Formula & Theory & Self-trapped hole level depth [eV] & Self-trapping energy of the hole polaron [eV] \\
\hline
beta-vanadium pentoxide & r²SCAN+rVV10 & 0.96 & 0.322 \\